First-principles data

Q: What does GGA-PBE give for P2TaOsO8 (I-4)?
A: The largest spin moment on one atom is 3.288 μB.

Q: What does rev-vdW-DF2 give for monoclinic SnZnO2 (C2/m) (remark: doubtful)?
A: The hole mass (harmonic mean over directions) is 1.686 m_e.

Task: estimate the rev-vdW-DF2 result for trigonal ordered NiS0.5Se0.5 (P3m1).
Answer: formation energy -0.30 eV/atom

Task: estimate the GGA-PBE result for a sheet of C (+1% uniaxial strain in its plane, at right angles to a shortest lattice vector).
Answer: work function 4.28 eV

Q: What does MACE-MPA-0 (machine-learned potential) give for GaAl2InO6 (Cm) (+2% biaxial strain in the (001) plane, other dimensions held)?
A: The energy relative to the unstrained cell is 8.261 meV/atom and the mean in-plane stress, positive in tension is 5.864 GPa.

Q: What does DFT-LDA give for orthorhombic ordered Zr0.25Ti0.75O2 (Cmmm) (+3% [100]/[010] shear strain)?
A: The calculated smallest direct gap is 2.140 eV.

Task: estimate the GGA-PBE result for trigonal SrGaGeH (P3m1) (biaxially strained by -1% in the (10-10) plane).
Answer: energy relative to the unstrained cell 1.579 meV/atom and mean in-plane stress, positive in tension -1.016 GPa

Task: estimate the GGA-PBEsol result for tetragonal BaCaTi2O6 (P4/mmm) (P4/mmm ordering, 33% unlike pairs).
Answer: volume 12.0 Å³/atom

Q: What does r²SCAN give for tetragonal LaAlSc2O6 (P4/mmm)?
A: The density is 4.503 g/cm³, the mean distance to the nearest neighbour is 2.166 Å, the lattice constant a is 4.019 Å, the lattice constant c is 8.029 Å and the mean distance from the Al site to its 12 nearest neighbours is 2.851 Å.

Task: estimate the GGA-PBE result for Hf3Fe5B2 (P4/mbm).
Answer: formation energy -0.46 eV/atom

Q: What does GGA-PBEsol give for monoclinic IrNi7Si8 (Cm)?
A: The lattice constant a is 10.36 Å, the lattice constant b is 6.667 Å, the lattice constant c is 5.655 Å, the density is 7.036 g/cm³, the mean distance to the nearest neighbour is 2.286 Å and the β of the conventional cell is 90.10 °.

Task: estimate the PET-OMat-S (machine-learned potential) result for rhombohedral EuPbTe2 (R-3m) (ε_[0001] = -0.8%, uniaxial).
Answer: volume 35.7 Å³/atom

Task: estimate the r²SCAN+rVV10 result for orthorhombic RbKAl2F8 (Cmmm) (remark: without LO-TO splitting).
Answer: highest zone-center phonon frequency 676 cm-1

Q: What does PET-OMat-S (machine-learned potential) give for monoclinic PtPdAuCd (P2/m) (biaxially strained by +1.5% in the (001) plane)?
A: The energy relative to the unstrained cell is 4.785 meV/atom and the mean in-plane stress, positive in tension is 2.897 GPa.

Q: What does revPBE give for V2TiC3 (P-3m1)?
A: The density of states within about 0.2 eV of the Fermi level is 0.449 states/eV per atom.

Task: estimate the GGA-PBE result for tetragonal YFe8CoGe2 (I41/amd).
Answer: volume 13.4 Å³/atom

Task: estimate the LAK result for cubic ordered In0.75Ga0.25N (P-43m) (biaxially strained by +1.5% in the (001) plane).
Answer: calculated smallest direct gap 0.336 eV

Q: What does HSE06@PBE give for an atomically thin sheet of Bi2Te3?
A: The electron affinity is 4.32 eV.

Q: What does GGA-PBE give for monoclinic ordered Ga1.5Al0.5O3 (Cm) (ε_[010] = -1.2%, uniaxial)?
A: The lattice constant a is 12.46 Å, the lattice constant b is 3.020 Å, the lattice constant c is 5.823 Å, the density is 5.176 g/cm³, the mean distance to the nearest neighbour is 1.851 Å and the shortest distance from Al to its first shell of neighbours is 1.791 Å.

Task: estimate the PBE+U result for orthorhombic Eu3NbB7 (Cmcm).
Answer: volume 13.4 Å³/atom

Q: What does GGA-PBE give for Pt2CuAl (P4/mmm) (-0.5% biaxial strain in the (100) plane)?
A: The volume is 14.0 Å³/atom.

Q: What does GGA-PBE give for an atomically thin sheet of VTe2?
A: The ionization energy is 4.90 eV.

Q: What does MACE-MPA-0 (machine-learned potential) give for orthorhombic SnO (Cmce) (remark: doubtful: it includes the strain energy of another functional's geometry)?
A: The formation energy is -1.29 eV/atom.
As measured, SnO (P4/nmm) has a formation enthalpy of -285.8 kJ/mol (298 K).

Q: What does GGA-PBEsol give for purple plague (AuAl2) (Fm-3m) (ε_[111] = +0.5%, uniaxial) (remark: without LO-TO splitting)?
A: The highest zone-center phonon frequency is 264 cm-1.